Calculated properties

At the rVV10 level, trigonal Mo4S3SeTe4 (space group P3m1, No. 156) shows a lowest Γ-point phonon frequency excluding acoustic modes (imaginary reported as negative) of 15.04 cm^-1.
According to DFT (PBEsol), YGaO2S (space group P4mm) has a lowest Γ-point phonon frequency excluding acoustic modes (imaginary reported as negative) of 157.5 cm^-1, an orientationally averaged electronic relative permittivity εr,∞ of 5.106 and a polarization-averaged long-wavelength refractive index of 2.260.
At the r2SCAN meta-GGA level, alpha-WP2 (uniaxial [100] strain of +3%) shows a lowest Γ-point phonon frequency excluding acoustic modes (imaginary reported as negative) of 126.3 cm^-1.
At the PET-MAD-S 1.6 (machine-learned potential) level, orthorhombic Sr2IrZn (space group Amm2, No. 38) shows a lowest Γ-point phonon frequency excluding acoustic modes (imaginary reported as negative) of 82.24 cm^-1.